* rock salt Al0.67Sc0.33N with Lu on 2.08% of the cation sites, stress-free, one quasi-random Al31Sc16LuN48 cell: HSE06 on r²SCAN+rVV10 geometries (remark: this method missed its lab check) calculated energy band gap (counting any defect levels) 2.3 eV
* hydroxylated (1̄11) face of monoclinic-phase HfO₂ bearing 2.3 terminal and 2.3 bridging OH groups per square nanometer, C atom (in C9H24HfN3; bonded to 3 H and N; one of 3 alike) of the adsorbed product of the step O-H* + Hf(NEtMe)4 → O-Hf(NEtMe)3* + HNEtMe, coverage = 0.76/nm2: r²SCAN ΔSCF on r²SCAN+rVV10 geometries (remark: its lab check passed, but had no case like this; the product may have lower forms) E_B(C 1s) (adsorbate-free surface E_vac = 0, calibrated to one experimental line) 290.67 eV
* amorphous In-Zn oxide (In:Zn = 1:1), O atom (bonded to 3 In and 1 Zn; to 2 In and 1 Zn without the defect; 3.01 Å from the defect) at an O vacancy holding one H (charge +1; as H on metal; the missing O was bonded to 2 In and 1 Zn; nearest metals In at 2.0 Å, Zn at 2.1 Å, In at 2.2 Å, In at 3.1 Å and Zn at 3.7 Å): r2SCAN meta-GGA (remark: such values missed their lab check; a learned potential made the glass) ¹⁷O NMR quadrupolar coupling parameter C_Q 1.41 MHz, electric-field-gradient (EFG) asymmetry η 0.35
* SiGe (space group F-43m) doped with 7.3×10²⁰ cm⁻³ P occupying 3.12% of the Si sublattice, long-range-ordered alloy, regularly spaced neutral dopants, constrained to the pristine r2SCAN cell, no SO coupling: TASK on r²SCAN geometries (remark: not checked against measurements) Fermi level relative to the conduction band minimum in the rigid-band model of the undoped host with the same number of electrons 0.237 eV, electronic density of states at E_F from the undoped band structure, rigidly filled with the same number of conduction electrons 4.6e+21 per eV per cm³
* non-crystalline Ga-Zn oxide of metal composition Ga:Zn = 1:1, O atom (bonded to 2 Ga and 1 Zn; to 2 Ga and 2 Zn without the defect; 3.83 Å from the defect) at interstitial H (charge +1; as a hydroxyl; nearest metals Ga at 2.4 Å, Ga at 2.4 Å, Ga at 2.9 Å, Ga at 3.1 Å and Ga at 3.7 Å): r2SCAN meta-GGA (remark: not checked against measurements; a learned potential made the glass; without the cell's charged background, about 0.2 eV higher per unit of positive charge; with the core hole its sign may differ) O 1s binding energy shift without final-state effects, relative to the O average in the defect-free film 0.41 eV, O 1s binding energy shift in the initial-state approximation, relative to the same atom without the defect 0.02 eV
* As• defect bonded to one each of Al, Ga and In near the Al₂O₃/In₀.₅Ga₀.₅As(001) (As-terminated) interface, 0.8 Å into the In0.5Ga0.5As from interface 2, the lower As-terminated (001) face of In0.5Ga0.5As against Al2O3, Fermi level at the VBM of In0.5Ga0.5As, against H2 molecules: HSE06 hybrid DFT (remark: one site in one model; not checked against measurements) E^f (q = -1), H-passivated site as reference 0.67 eV
* amorphous SiO₂ with 4.1 OH/nm², MoOCl4 adsorbed on a full inhibitor layer of ethanol (bound by EtOH + OH* → C2H5O* + H2O; 3.4 per nm²), 10 Pa gas pressure, 1.45 nm² cell: transition-state theory on r²SCAN+rVV10 (remark: not checked against measurements; one patch of a glass that a learned potential made; the slab has a lower form; with estimated vibrations) base-10 logarithm of the equilibrium fractional coverage of the intact adsorbate at 400 °C, without reactions -8.7
* reaction Ni(iPr-amd)* → Ni* + iPr-amd* on Si-terminated NiSi2(111), iPr-amd: N,N'-diisopropylacetamidinate: harmonic transition-state theory on optB88-vdW//rev-vdW-DF2 (remark: the same calculation in rev-vdW-DF2 missed its lab check on barriers; the surface itself rearranges; the barrier may be too low, as DFT didn't follow the whole path) log10 of the forward rate coefficient in s⁻¹ at 200 °C -2.0, log10 of the forward rate coefficient in s⁻¹ at 300 °C 0.6, log10 of the forward rate coefficient in s⁻¹ at 400 °C 2.5, log10 of the reverse rate constant in s⁻¹ at 300 °C, per site at unit coverages 5.1